Si3As4 (P6_3/m, No. 176) by DFT-PBE -> volume 25.5 Å³/atom
Mo5B6 (Cmmm) by MACE-MPA-0 (machine-learned potential) -> volume 10.0 Å³/atom
InGa2P2Sb (Imm2, No. 44) by PET-OMat-S (machine-learned potential) -> energy of formation -0.22 eV/atom
Zn4S3O (P3m1, No. 156), (0001) in-plane biaxial strain of -1% by DFT-PBEsol -> lattice constant a 3.624 Å, lattice constant c 11.98 Å, density 4.556 g/cm³, mean distance to the nearest neighbour 2.175 Å, shortest distance from Zn to its first shell of neighbours 1.954 Å, longest distance from Zn to its first shell of neighbours 2.306 Å
Ruddlesden-Popper strontium orthotitanate, +1% strain applied along the [100] axis by DFT (r2SCAN) -> calculated smallest direct gap 2.596 eV
ScInGaN3 (P3m1, No. 156), (10-10) in-plane biaxial strain of -0.8% by DFT-PBEsol -> calculated band gap 1.57 eV
BaSrFeBiSe6 (F-43m, No. 216) by MACE-MPA-0 (machine-learned potential) -> volume 28.9 Å³/atom
zinc blende niobium nitride by WC (remark: doubtful: it includes the strain energy of another functional's geometry) -> energy relative to the rocksalt structure 325.1 meV/atom
VMoSe4 (P-6m2, No. 187) by PBE+D3(BJ) -> density 6.575 g/cm³, mean distance to the nearest neighbour 2.503 Å, lattice constant a 3.285 Å, lattice constant c 12.51 Å, mean distance from the V site to its 6 nearest neighbours 2.478 Å
TaSiC2 (P3m1, No. 156) by DFT-PBEsol -> density of states within about 0.2 eV of the Fermi level 0.489 states/eV per atom, mean Fermi velocity 3.328 10⁵ m/s, Drude plasma energy (mean over directions) 3.859 eV, Drude plasma energy (in the basal plane) 3.751 eV, Drude plasma energy (along c) 4.068 eV, resistivity times mean free path, ρλ (mean over directions) 13.44 10⁻¹⁶ Ω m²
BiSbSe2Te, 2D slab, under an in-plane biaxial strain of -2% by optB86b-vdW -> electron affinity 4.68 eV
WTiO4 (Cmmm) by DFT-PBE -> energy of formation -2.39 eV/atom
Ge2ZrSiO6 (Pmm2, No. 25) by DFT-PBEsol -> hole mass (harmonic mean over directions) 0.585 m_e
Ni2SiAl (P4/mmm, No. 123), cell parameters taken from Ni2GaAl by DFT-PBE -> net moment 0.00 μB/atom
Ga2InB3P6 (P3m1, No. 156) by rev-vdW-DF2 -> density 3.912 g/cm³, mean distance to the nearest neighbour 2.197 Å, lattice constant a 3.328 Å, lattice constant c 20.92 Å, mean distance from the In site to its 6 nearest neighbours 2.710 Å
orthorhombic lead chloride, (001) in-plane biaxial strain of +4.5% by DFT-PBE (remark: doubtful) -> mean electron mass 0.95 m_e
Hf2Ti3CN4 (R3m, No. 160), (0001) in-plane biaxial strain of -2% by DFT (r2SCAN) -> density of states within about 0.2 eV of the Fermi level 0.342 states/eV per atom
Rb3AuO2 (R-3c, No. 167) by MACE-MPA-0+D3(BJ) (machine-learned potential) -> energy of formation -1.10 eV/atom
Y6CoBr10 (P-1, No. 2), -3% strain applied along the [100] axis by DFT-PBEsol (remark: doubtful: the cells may differ in a second way, such as a distortion that only some of them made, so their differences needn't come from the stated change) -> mean transverse strain 0.691 %
CuInSn2 (P-3m1, No. 164) by PET-OMat-S (machine-learned potential) -> energy of formation 0.02 eV/atom
ordered Si1.5Ge0.5C (Imm2, No. 44) by DFT-PBEsol -> calculated band gap 0.00 eV
NaLaSn2O6 (Imm2) by SevenNet-0 (machine-learned potential) -> bulk modulus 134 GPa
TaPbS2 (P6_3/mmc, No. 194) by DFT-PBE -> volume 22.4 Å³/atom
La3Co2 (R-3, No. 148) by DFT (r2SCAN) -> volume 25.0 Å³/atom